Simulation summary

| formula | symmetry | case | functional | remark | nearest-neighbour distance d_NN of La (neighbour: O), charge +1 [Å] | lanthanum displacement from the lattice site in the +1 charge state [Å] |
|---|---|---|---|---|---|---|
| rutile GeO2 | P4_2/mnm | La_Ge center | HSE06 | this charge state isn't settled | 2.20 | 0.47 |